DFT results

We ran r²SCAN on As4Ca2Pt3Rh (P-4m2, no. 115) and found that its CIE L* is 75, its a* (CIELAB colour) is 2, its b* is 14 and its CIELAB chroma C* is 14.

We ran r2SCAN+rVV10 on Mg2Sn2Bi (P21/m) and found that its CIE L* is 92, its a* (CIELAB colour) is -2, its b* is 17 and its CIELAB chroma C* is 18.

When Nb2PdZr2 (I4/mmm, no. 139) is calculated with r²SCAN, the CIE L* is 83, the a* (CIELAB colour) is 0.00, the b* is 3 and the CIELAB chroma C* is 3.

We ran r²SCAN on AgAu4Sc (C2/m, no. 12) and found that its CIE L* is 74, its a* (CIELAB colour) is 5, its b* is 9 and its CIELAB chroma C* is 10.

When W12SiB6 (Im-3) is calculated with r²SCAN, the CIE L* is 78, the a* (CIELAB colour) is 0.00, the b* is 2 and the CIELAB chroma C* is 2.

We ran r2SCAN+rVV10 on Zr4AsTe5 (C2/m) and found that its CIE L* is 70, its a* (CIELAB colour) is 3, its b* is 13 and its CIELAB chroma C* is 13.

We ran r²SCAN on Al2Co3Zn (P4/mmm, no. 123) and found that its CIE L* is 76, its a* (CIELAB colour) is 2, its b* is 0.00 and its CIELAB chroma C* is 2.

When Ca2Ir3PtSn4 (P-4m2, no. 115) is calculated with r²SCAN, the CIE L* is 79, the a* (CIELAB colour) is 2, the b* is 10 and the CIELAB chroma C* is 10.

When Ca2Ir5SnSi2 (P4/mbm) is calculated with r²SCAN, the CIE L* is 81, the a* (CIELAB colour) is -3, the b* is 12 and the CIELAB chroma C* is 13.

When Ag5O6Pb2 (P-31m, no. 162) is calculated with r²SCAN, the CIE L* is 58, the a* (CIELAB colour) is -4, the b* is 2 and the CIELAB chroma C* is 5.

When Al13Au9La4 (P-6m2, no. 187) is calculated with r²SCAN, the CIE L* is 77, the a* (CIELAB colour) is 0.00, the b* is 0.00 and the CIELAB chroma C* is 0.00.

We ran r²SCAN on ordered LaZn2Ga0.5Al1.5 (P-4m2, no. 115) and found that its CIE L* is 81, its a* (CIELAB colour) is 1, its b* is 1 and its CIELAB chroma C* is 1.

When AgIn4SbSe8 (R3m, no. 160) is calculated with r2SCAN+rVV10, the CIE L* is 65, the a* (CIELAB colour) is 1, the b* is 1 and the CIELAB chroma C* is 1.

We ran r²SCAN on InNi2Sc2 (Cmmm, no. 65) and found that its CIE L* is 76, its a* (CIELAB colour) is 1, its b* is -1 and its CIELAB chroma C* is 2.

We ran r²SCAN on MgCo4Ge6 (I-42m) and found that its CIE L* is 75, its a* (CIELAB colour) is -2, its b* is -1 and its CIELAB chroma C* is 2.

We ran r²SCAN on Ba2PtAg3In4 (P-4m2) and found that its CIE L* is 85, its a* (CIELAB colour) is -1, its b* is 10 and its CIELAB chroma C* is 10.